We ran r2SCAN on SiC (space group #216) (shear plane (111), shear direction [-1-12], remaining stresses zero) (remark: on a k-mesh that may miss the band edges) and found that its calculated bandgap under a shear strain of 32.4% is 0.00 eV, its calculated bandgap under a shear strain of 33.2% is 0.00 eV and its calculated bandgap under a shear strain of 35% is 0.00 eV.

When MgO (space group Fm-3m) (in shear on (111) along [-1-12], other stresses relaxed) is calculated with HSE06 on r2SCAN geometries (remark: past the first instability in r2SCAN; on a coarse k-mesh that may miss the band edges), the E<sub>g</sub> at the highest stress reached with r2SCAN is 5.11 eV.

When mode I cleavage on (-111) in Ga<sub>2</sub>O<sub>3</sub> (space group #12) (beta gallium oxide type, a longest, b shortest, beta = 104 deg, two oxygen-terminated faces formed by separating atomic layers originally 0.30 Å apart) is calculated with r2SCAN (remark: on a k-mesh that may miss the band edges), the calculated bandgap at a rigid opening displacement of 1.4 Å is 1.35 eV, the calculated bandgap at a rigid opening displacement of 1.9 Å is 1.16 eV, the calculated bandgap at a rigid opening displacement of 2.6 Å is 1.11 eV and the calculated bandgap at a rigid opening displacement of 3.6 Å is 1.14 eV.

When C (space group Fd-3m) (in shear on (110) along [001], other stresses relaxed) is calculated with HSE06 on r2SCAN geometries (remark: on a coarse k-mesh that may miss the band edges), the E<sub>g</sub> at the highest stress reached with r2SCAN is 1.52 eV.

We ran HSE06 on r2SCAN geometries on CaF<sub>2</sub> (space group #225) (CaF2-type, under pure shear stress on (001) along [110]) (remark: past the first instability in r2SCAN; on a coarse k-mesh that may miss the band edges) and found that its E<sub>g</sub> at the highest stress reached with r2SCAN is 9.28 eV.

When cleavage along a (111) plane decorated with N interstitials in Si (space group #227) (1 N per 4 primitive in-plane unit cells (planar density 1.95 × 10¹⁴ cm⁻²), electrically neutral cell, fracture plane between layers initially 2.36 Å apart) is calculated with r2SCAN (remark: on a k-mesh that may miss the band edges), the calculated bandgap at a rigid opening displacement of 0.25 Å is 0.10 eV, the calculated bandgap at a rigid opening displacement of 0.45 Å is 0.00 eV, the calculated bandgap at a rigid opening displacement of 0.65 Å is 0.00 eV, the calculated bandgap at a rigid opening displacement of 0.9 Å is 0.09 eV, the calculated bandgap at a rigid opening displacement of 1.4 Å is 0.00 eV and the calculated bandgap at a rigid opening displacement of 2.2 Å is 0.07 eV.

We ran HSE06 on r2SCAN geometries on an ordered alloy with beryllium at a site fraction x = 1/8 on the gallium sublattice of GaN (space group #186) (wurtzite phase, neutral Ga<sub>7</sub>BeN<sub>8</sub> cell with P3m1 symmetry, under uniaxial tensile stress in the [0001] direction) (remark: on a coarse k-mesh that may miss the band edges) and found that its E<sub>g</sub> at the highest stress reached in r2SCAN (highest filled to lowest empty state, 0 if the impurity supplies carriers) is 0.00 eV.

When BN (space group #216) (under [110] uniaxial tensile stress) is calculated with r2SCAN (remark: on a k-mesh that may miss the band edges; past the first instability in r2SCAN), the calculated energy gap E<sub>g</sub> at tensile strain ε = 15% is 2.87 eV, the calculated energy gap E<sub>g</sub> at tensile strain ε = 17.5% is 2.63 eV, the calculated energy gap E<sub>g</sub> at tensile strain ε = 20% is 2.45 eV, the calculated energy gap E<sub>g</sub> at tensile strain ε = 22.5% is 2.31 eV, the calculated energy gap E<sub>g</sub> at tensile strain ε = 25% is 2.06 eV and the calculated energy gap E<sub>g</sub> at tensile strain ε = 27.5% is 1.87 eV.

We ran r2SCAN on an ordered alloy with Cd on 1 of 8 Al sites in AlN (space group P63mc) (wurtzite structure, neutral Al7CdN8 cell of symmetry P3m1, in shear on (10-10) along [-12-10], other stresses relaxed) (remark: on a k-mesh that may miss the band edges) and found that its calculated band gap at 0% shear strain (highest occupied to lowest unoccupied level, zero if the dopant adds carriers) is 0.00 eV, its calculated band gap at 1.4% shear strain (highest occupied to lowest unoccupied level, zero if the dopant adds carriers) is 0.00 eV, its calculated band gap at 3.5% shear strain (highest occupied to lowest unoccupied level, zero if the dopant adds carriers) is 0.00 eV, its calculated band gap at 7% shear strain (highest occupied to lowest unoccupied level, zero if the dopant adds carriers) is 0.00 eV, its calculated band gap at 10.5% shear strain (highest occupied to lowest unoccupied level, zero if the dopant adds carriers) is 0.00 eV and its calculated band gap at 14% shear strain (highest occupied to lowest unoccupied level, zero if the dopant adds carriers) is 0.00 eV.

We ran r2SCAN on LiTaO3 (space group R3c) (LiNbO3-type structure, in tension along [10-10], other stresses relaxed) (remark: on a k-mesh that may miss the band edges) and found that its calculated energy gap E<sub>g</sub> at tensile strain ε = 9.5% is 3.94 eV and its calculated energy gap E<sub>g</sub> at tensile strain ε = 10% is 3.92 eV.

When the Σ11 (113)[1-10] symmetric tilt grain boundary in diamond-cubic Ge is calculated with HSE06 (remark: from thin grains and few k-points, so it can be tenths of an eV off), the calculated Eg is 0.76 eV, the highest occupied level vs. bulk VBM is -0.14 eV and the lowest unoccupied level relative to the bulk CBM is -0.09 eV.

When mode I cleavage on (0001) in Sb<sub>2</sub>Te<sub>3</sub> (space group #166) (tetradymite structure, cut between atomic planes 2.98 Å apart, with Te outermost on both sides) is calculated with r2SCAN+rVV10 (remark: on a k-mesh that may miss the band edges), the calculated bandgap at a rigid opening displacement of 1.05 Å is 0.50 eV, the calculated bandgap at a rigid opening displacement of 1.4 Å is 0.52 eV, the calculated bandgap at a rigid opening displacement of 1.9 Å is 0.54 eV, the calculated bandgap at a rigid opening displacement of 2.6 Å is 0.56 eV and the calculated bandgap at a rigid opening displacement of 3.6 Å is 0.57 eV.